Task: estimate the r2SCAN-D4//ωB97X-D3(BJ) result for electron-attachment-induced CO loss from gas-phase Pd(CO)4 giving Pd(CO)3⁻ (remark: not checked against measurements).
Answer: thermochemical reaction threshold ΔE(0 K) -0.62 eV

Task: estimate the PBE0-D3(BJ)//ωB97X-D3(BJ) result for the reaction IrFCl(g) + e⁻ → IrCl⁺(g) + F⁻(g) + e⁻ (remark: not checked against measurements).
Answer: thermochemical reaction threshold ΔE(0 K) 10.34 eV

Q: What does r2SCAN-D4//ωB97X-D3(BJ) give for the gas-phase dissociative ionization e⁻ + GaMe(OMe) → GaMe + OCH3⁺ (rearranged) + 2 e⁻ (remark: not checked against measurements)?
A: The thermochemical reaction threshold ΔE(0 K) is 9.80 eV.

Q: What does PBE0-D3(BJ)//ωB97X-D3(BJ) give for the gas-phase ion-pair formation e⁻ + EtCHO → CH2CH2CHO⁺ (much stretched) + H⁻ + e⁻ (parent molecule: propanal) (remark: not checked against measurements; DFT may falsely share the charge between the ion's pieces)?
A: The thermochemical reaction threshold ΔE(0 K) is 11.82 eV.

Q: What does PBE0-D3(BJ)//ωB97X-D3(BJ) give for the gas-phase dissociative ionization e⁻ + ZnMe(NMe2) → ZnMe + NMe2⁺ + 2 e⁻ (remark: not checked against measurements; a ground state's spin is unsure; the ion is taken intact, though it has a lower isomer)?
A: The thermochemical reaction threshold ΔE(0 K) is 11.49 eV.

Q: What does ωB97M-V//ωB97X-D3(BJ) give for the AlH(PH3)⁻ + H dissociation channel of electron attachment to an isolated AlH2(PH3) molecule (remark: not checked against measurements)?
A: The thermochemical reaction threshold ΔE(0 K) is 2.08 eV.

Q: What does r2SCAN-D4//ωB97X-D3(BJ) give for the gas-phase dissociative ionization e⁻ + dmap → (CH3)2NCH2C(O)CH3⁺ + H + 2 e⁻ (parent molecule: 1-dimethylamino-2-propoxyl radical) (remark: not checked against measurements)?
A: The thermochemical reaction threshold ΔE(0 K) is 8.19 eV.

Q: What does PBE0-D3(BJ)//ωB97X-D3(BJ) give for the gas-phase dissociative ionization e⁻ + pyrrolidine → C4H8N (SMILES [CH]1CCCN1) + H⁺ + 2 e⁻?
A: The thermochemical reaction threshold ΔE(0 K) is 17.26 eV.

Task: estimate the ωB97M-V//ωB97X-D3(BJ) result for the gas-phase dissociative ionization e⁻ + iPr-amd → (CH3)2CHNC(CH3)NC(CH3)2 + H⁺ + 2 e⁻ (parent molecule: the neutral radical of the N,N'-diisopropylacetamidinato ligand) (remark: not checked against measurements).
Answer: thermochemical reaction threshold ΔE(0 K) 14.77 eV

Q: What does CCSD(T)//ωB97X-D3(BJ) give for the reaction TeOBr2(g) + e⁻ → TeOBr⁺(g) + Br⁻(g) + e⁻ (remark: not checked against measurements)?
A: The thermochemical reaction threshold ΔE(0 K) is 7.66 eV.

Q: What does CCSD(T)//ωB97X-D3(BJ) give for the reaction ZnCl2(NH3)(g) + e⁻ → ZnCl(NH3)⁺(g) + Cl⁻(g) + e⁻ (remark: not checked against measurements)?
A: The thermochemical reaction threshold ΔE(0 K) is 7.21 eV.

Task: estimate the PBE0-D3(BJ)//ωB97X-D3(BJ) result for the gas-phase dissociative electron attachment e⁻ + BMe2(NCO) → BMe(NCO) + CH3⁻ (remark: not checked against measurements).
Answer: thermochemical reaction threshold ΔE(0 K) 4.32 eV

Q: What does ωB97M-V//ωB97X-D3(BJ) give for the gas-phase dissociative ionization e⁻ + SiH3(nBu) → SiH2(nBu)⁺ + H + 2 e⁻ (remark: not checked against measurements)?
A: The thermochemical reaction threshold ΔE(0 K) is 10.49 eV.

Q: What does ωB97M-V//ωB97X-D3(BJ) give for the gas-phase ion-pair formation e⁻ + AlH3(CO) → AlH2(CO)⁺ + H⁻ + e⁻ (remark: not checked against measurements)?
A: The thermochemical reaction threshold ΔE(0 K) is 9.32 eV.

Q: What does PBE0-D3(BJ)//ωB97X-D3(BJ) give for the reaction NbO(NH2)2(g) + e⁻ → NbO(NH2)(g) + NH2⁺(g) + 2e⁻ (remark: not checked against measurements)?
A: The thermochemical reaction threshold ΔE(0 K) is 15.51 eV.

Task: estimate the ωB97M-V//ωB97X-D3(BJ) result for the gas-phase dissociative electron attachment e⁻ + BMe2(NMe2) → BMe2⁻ + NMe2 (remark: not checked against measurements).
Answer: thermochemical reaction threshold ΔE(0 K) 5.25 eV